First-principles data

According to r²SCAN, Ca3Cu2Sn3 [Cmcm] has a cell volume per atom of 24.1 Å3/atom.